Calculations on the (1 1 0) surface of cubic aluminum antimonide (13.2-Å-thick slab) with r²SCAN yield a surface energy of 0.65 J/m².

With PBE, we obtain for the (10-10) surface of Ti2AlC MAX phase (P6_3/mmc, #194) (5.3-Å-thick slab) a surface energy of 2.42 J/m².